Simulation summary

## Pd4Au3Sn2 (C2/m)
GGA-PBEsol results
N(E) within ~0.2 eV of EF: 0.308 states/eV per atom
Hill shear modulus: 37.39 GPa
VRH-averaged elastic modulus E: 104.2 GPa
Voigt-Reuss-Hill Poisson ratio ν_VRH: 0.394
longitudinal acoustic velocity (polycrystalline average): 3.913 km s⁻¹
aggregate shear-wave velocity VS: 1.636 km s⁻¹

## HfNi2Si2 (I4/mmm), Mn substituting for Si, 1 in 10
PET-OMat-S (machine-learned potential) results
energy of substitution: 2.4 eV